Calculated properties

Co4 Ni1 Pd1 Y6 (I4/mmm, tetragonal); optB86b-vdW; magnetic moment per atom 0.2 μB per atom
S8 Ta1 V2 W1 (Pmm2, orthorhombic); LDA; magnetic moment per atom 0.0 μB per atom
Sr2Fe2OS2H2 (I4/mmm); r²SCAN+rVV10; magnetic moment per atom 0.9 μB per atom
CuNiO2 (C2/m); LDA; magnetic moment per atom 0.2 μB per atom
Mn3 Pt2 (P4/mmm, tetragonal); WC (remark: not the ground state; doubtful); magnetic moment per atom 1.8 μB per atom
Co1 Mn1 Ni4 (Pmm2, orthorhombic); LDA; magnetic moment per atom 1.1 μB per atom
Gd1 O4 V1 (P4/nbm, tetragonal); PBEsol+SOC; magnetic moment per atom 1.2 μB per atom
Mn1 Rh1 (Pm-3m, cubic), on the lattice of RhGa; HSE06; magnetic moment per atom 2.3 μB per atom